DFT results

low-density non-crystalline InGaZnO<sub>4</sub> (mass density 4.75 g/cm³), O atom (neighbours Ga at 1.84 Å (which has 3 O), Ga at 1.87 Å (4 O), In at 2.34 Å (5 O); 2.59 Å from the defect) at an O vacancy holding two H (charge 0; as two H on metals; the missing O was bonded to 2 In, 1 Ga and 1 Zn; nearest metals In at 2.0 Å, Ga at 2.3 Å, In at 2.5 Å, Zn at 2.5 Å and Zn at 3.4 Å) | HSE06 ΔSCF on r²SCAN geometries (remark: not checked against measurements; a learned potential made the glass) | oxygen 1s core-level binding energy minus its mean value in the film without defects: 0.10 eV